Within r2SCAN+U, ZnCrF5 [C2/c, monoclinic] is found to have an average volume per atom of 12.0 A^3/atom.
Within r2SCAN, CeNi2Sn2 [P4/nmm, tetragonal] is found to have a density ρ of 8.27 g/cm3, an energy relative to competing phases of 5 meV atom⁻¹, a cohesive energy Ec of 4.50 eV atom⁻¹ and a total DOS at the Fermi energy of 0.65 per eV per atom.
Within AFQMC on cohesion (with the RPA's size correction), chalcopyrite BeSnN2 is found to have an atomisation energy per atom calculated with AFQMC of 4.625 eV atom⁻¹ and a correlation share of E_coh of 47 %.
Within the RPA on formation and cohesion (on r2SCAN's orbitals), BaMgF4 [C2/c] is found to have an E_coh (RPA) of 4.93 eV atom⁻¹ and a RPA formation energy of -3.92 eV atom⁻¹.
Within HSE06, melilite-type barium magnesium disilicate is found to have a calculated Eg (direct) of 6.37 eV.
Mg2NbN3 [C2/c, monoclinic] was studied in r2SCAN, where its density ρ equals 4.15 g/cm3, its energy relative to competing phases equals -164 meV atom⁻¹ and its cohesive energy Ec equals 5.28 eV atom⁻¹.
Li8Sb2Te [I4/mmm, tetragonal] was studied in r2SCAN, where its ΔEf equals -0.84 eV atom⁻¹.
Within r2SCAN, Li2MgZnN2 [R3m, rhombohedral] is found to have an average volume per atom of 9.9 A^3/atom.
Within r2SCAN+rVV10, NaBiSe2 [R-3m, rhombohedral] is found to have an average volume per atom of 26.4 A^3/atom.
BaFeTeO6 [P312, trigonal] was studied in r2SCAN+U, where its calculated Eg (direct) equals 0.51 eV and its calculated band-gap energy (incl. SOC) equals 0.41 eV.
C16H10N2 [P2_1/c, monoclinic] was studied in G0W0@r2SCAN, before the exciton, where its calculated G₀W₀ quasiparticle gap (excitonic effects neglected) equals 3.63 eV.
Within r2SCAN+D4, LiBiGeTe3 [P3m1, trigonal] is found to have a calculated band gap Eg of 1.12 eV.
GaAlTeS2 [Cmc2_1, orthorhombic] was studied in HSE06, with r2SCAN's spin-orbit correction, where its calculated band gap Eg in the photovoltaic cell equals 2.05 eV.
Ga3BN4(010) [Cm, monoclinic] was studied in r2SCAN, where its ionization potential (IP) equals 5.63 eV.
Within r2SCAN+U, monoclinic nickel tungstate is found to have a shear modulus of elasticity of 75 GPa and a Young's modulus of 196 GPa.
Within r2SCAN, Mg2CoH5 [I4mm] is found to have an average volume per atom of 8.0 A^3/atom.